Task: estimate the r2SCAN meta-GGA result for a (1 0 0)-oriented surface of CaAuIn intermetallic (Pnma) (14.6 Å film).
Answer: electronic DOS in a window of about ±0.2 eV centered on the Fermi energy 0.466 states/eV per atom

Q: What does HISS give for a (1 1 0)-oriented surface of Fe4IrAl5 intermetallic (P4/mmm) (6.1 Å film)?
A: The calculated band-gap energy is 0.0 eV.

Task: estimate the DFT (PBEsol) result for Hg2Ba4AsP3 (Cm) (remark: doubtful: the gap is so narrow that the bands may be inverted).
Answer: CBM effective mass 0.14 m_e

Q: What does rev-vdW-DF2 give for the (11-20) Al2GaB2As5 surface (R3m) (5.6 Å film)?
A: The calculated band-gap energy is 0.0 eV.

Task: estimate the BEEF-vdW result for a neutral ruthenium-on-copper antisite defect in RuCo2Cu intermetallic (P4/mmm) (32-atom cell).
Answer: electronic DOS in a window of about ±0.4 eV centered on the Fermi energy 1.181 states/eV per atom, spin polarisation near the Fermi level -30.26 %, net spin magnetic moment per cell 34.29 μB and largest single-site spin moment (m_max) 1.641 μB

Task: estimate the r2SCAN meta-GGA result for a (1 1 0)-oriented surface of ScZr3Cu4 intermetallic (P4/mmm) (4.5 Å film).
Answer: average nearest-neighbor distance 2.613 angstrom, vertical distance between the film's topmost and bottommost nuclei 3.115 angstrom and shortest interatomic distance 2.574 angstrom

Q: What does r2SCAN+SOC give for substitutional lanthanum on the titanium site in MoSi2-type PdTi2 (I4/mmm) (1 in 18)?
A: The electronic DOS in a window of about ±0.4 eV centered on the Fermi energy is 0.765 states/eV per atom.

Task: estimate the PET-OMat-S (machine-learned potential) result for Mn6SiGe3 (R3m).
Answer: Voigt–Reuss–Hill shear modulus 75.75 GPa, VRH Young's modulus 186.0 GPa, max. Γ phonon freq. (computed cell) 349.0 1/cm, ΔH_mix relative to Mn3Ge2 (R-3m) and Mn3Si2 (R-3m) -1.911 meV atom⁻¹, Poisson's ratio (Hill) 0.228 and longitudinal sound velocity v_l (polycrystalline) 5.514 km s⁻¹

Task: estimate the HSE06 hybrid DFT result for a (1 1 0)-oriented surface of gallium tin telluride Ga2SnTe (I-42d) (8.7 Å film).
Answer: IP 4.7 eV

Task: estimate the r2SCAN+D4 result for the (1 0 0) Ga5P3As2 surface (Imm2) (7.8 Å film) (remark: doubtful: it includes the strain energy of another functional's geometry).
Answer: surface energy 1.0 J/m²

Q: What does r2SCAN meta-GGA give for Sc2PdAu intermetallic (P4/mmm) (remark: doubtful)?
A: The electronic DOS in a window of about ±0.2 eV centered on the Fermi energy is 0.614 states/eV per atom.

Task: estimate the PET-OMat-S (machine-learned potential) result for IrPd (Fddd).
Answer: mean atomic volume 15 A^3/atom